Computed values

isolated slab with 4 metal-atom layers built from bulk non-polar Pbcn Hf₀.₅Zr₀.₅O₂ in the (110) orientation, indexed on a 5.0 × 5.7 × 5.2 Å cell, Hf and Zr in alternate planes, with 2 H2O taken up on each face per 39 Å² cell
functional: r2SCAN+rVV10
remark: not checked against measurements
interlayer separation Δz between cation planes 1 and 2 (plane 1 at the surface, two-face average): 3.732 Å
interlayer separation Δz between cation planes 2 and 3 (plane 1 at the surface, two-face average): 3.735 Å